First-principles data

When Pb<sub>2</sub>TiLiO<sub>6</sub> (space group No. 146) is calculated with BLYP (remark: doubtful: it includes the strain energy of another functional's geometry), the formation energy from the elements is -1.73 eV/atom. When AgSeO3 (space group P21/m) is calculated with r2SCAN (remark: doubtful: it includes the strain energy of another functional's geometry), the formation energy from the elements is -0.42 eV/atom. We ran LDA on CuAuBiSn2 (space group P3m1) and found that its formation energy from the elements is 0.00 eV/atom. When Al<sub>3</sub>P<sub>2</sub>As (space group No. 15) is calculated with PET-MAD-S 1.6 (machine-learned potential), the formation energy from the elements is -0.35 eV/atom. We ran r2SCAN on PdZrGe<sub>2</sub> (space group No. 129) and found that its formation energy from the elements is -0.62 eV/atom. When Pt<sub>2</sub>TiS<sub>2</sub>Se<sub>4</sub> (space group No. 156) is calculated with r2SCAN+D3(BJ), the formation energy from the elements is -0.77 eV/atom. We ran PET-OMat-S (machine-learned potential) on Ni<sub>3</sub>Co<sub>3</sub>Fe (space group No. 107) and found that its formation energy from the elements is -0.01 eV/atom. We ran WC on RuV<sub>5</sub>Ge<sub>2</sub> (space group No. 115) (remark: doubtful: it includes the strain energy of another functional's geometry) and found that its formation energy from the elements is -0.45 eV/atom. We ran HSE06+D3(BJ) on TeO<sub>2</sub> (space group No. 113) (remark: doubtful: it includes the strain energy of another functional's geometry) and found that its formation energy from the elements is -1.04 eV/atom. In experiments on TeO2 (P41212), the formation enthalpy is -78 kcal/mol, or -1.13 eV/atom (298 K). We ran PET-MAD-S 1.6 (machine-learned potential) on Cd6Zn2Se5Te3 (space group P3m1) and found that its formation energy from the elements is -0.68 eV/atom. We ran SevenNet-0 (machine-learned potential) on NbSe (space group No. 129) (remark: doubtful: it relaxed to a cell whose proportions differ from the given one's by over 8%) and found that its formation energy from the elements is -0.77 eV/atom. We ran PBEsol on PdSeBr (space group No. 12) (remark: doubtful: it includes the strain energy of another functional's geometry) and found that its formation energy from the elements is -0.37 eV/atom.